* Al5P3Sb2 (R3m), neutral antisite Al on the Sb sublattice (Al_Sb) (site 2 of 2), 40-atom cell: HSE06 (remark: doubtful: the moment doesn't fit the electron count, so bands are partly filled on this k-mesh) calculated E_gap (HOMO-LUMO) 0.000 eV, cell spin magnetic moment 0.503 Bohr magnetons, largest on-site spin moment 0.049 Bohr magnetons
* F5SiY3 (P-62m), neutral Y vacancy defect (Vac_Y), 27-atom cell: r²SCAN calculated E_gap (HOMO-LUMO) 0.000 eV
* K4PtGeF12 (P-3m1), neutral H interstitial, 36-atom cell: PBE0@PBE calculated E_gap (HOMO-LUMO) 3.652 eV, cell spin magnetic moment 1 Bohr magnetons, largest on-site spin moment 0.649 Bohr magnetons
* Ge3Si (P3m1), In incorporated on the Si sublattice (In_Si), 1 in 9: PBEsol calculated E_gap (HOMO-LUMO) 0.000 eV